DFT (r2SCAN) run on FrCdP (space group P4/nmm), (100) surface, 9.0 Å film finished: computed band gap = 0.6 eV
DFT-LDA run on cubic Y3Cu3Sb4 (space group #220), substitutional As impurity at the Sb site (As_{Sb}), 1 in every 16 substituted (remark: doubtful: it includes the strain energy of another functional's geometry) finished: substitution energy = -0.1 eV
DFT (r2SCAN) run on monoclinic Zr5P2Se4 (space group #12), neutral P-on-Se antisite (P_{Se}) (6-fold site), pure-element reservoirs, 33-atom supercell (remark: doubtful: it includes the strain energy of another functional's geometry) finished: formation energy = -0.1 eV
r2SCAN+SOC run on La8SnSb3Te4 (space group R-3m), neutral B interstitial, 32-atom cell, from the pure elements (remark: doubtful: it includes the strain energy of another functional's geometry) finished: formation energy = 2.2 eV
hybrid DFT (HSE06) run on rhombohedral ScHf4N5 (space group #166), neutral N vacancy (V_{N}) (site 3 of 3), simulation box of 30 atoms finished: density of states within about 0.4 eV of the Fermi level = 0.247 states/eV per atom
rev-vdW-DF2 run on monoclinic Ta3Mo (space group #11), (100) facet, 10.6 Å thick film finished: density of states within about 0.2 eV of the Fermi level = 1.046 states/eV per atom
DFT (r2SCAN) run on hexagonal Mg3La3Ir2Au (space group #189), (10-10) facet, 19.6 Å thick film finished: surface energy = 0.9 J/m2
hybrid DFT (HSE06) run on monoclinic YAl3O6 (space group #15), (001) facet, 10.2 Å thick film finished: mean distance to the nearest neighbour = 1.814 Å, distance between the film's outermost nuclei = 8.884 Å, shortest distance between two atoms = 1.737 Å
hybrid DFT (HSE06) run on tetragonal MgLaCoAl2 (space group #123), neutral Al-on-La antisite (Al_{La}), pure-element reservoirs, 30-atom supercell (remark: doubtful: it includes the strain energy of another functional's geometry) finished: formation energy = 3.0 eV
HISS run on HfSnPtSe6, substitutional vanadium impurity at the Sn site in a sheet, 1 in every 4 substituted (remark: doubtful: the cell isn't fully relaxed) finished: computed widest gap near the Fermi level = 1.301 eV, computed gap between filled and empty levels = 1.301 eV, net spin moment of the cell = 1 μB, largest spin moment on one atom = 1.188 μB
DFT-LDA run on Ba2RuFeO6 (space group Fm-3m), S substituting for O, 1 in 24 (remark: not the ground state; doubtful: the cells may be in different spin or electronic states, so their differences needn't come from the stated change) finished: net spin moment of the cell = 19.2 μB
hybrid DFT (HSE06) run on tetragonal SrRh2Ga2 (space group #139) (remark: doubtful: it includes the strain energy of another functional's geometry) finished: formation energy = -0.8 eV/atom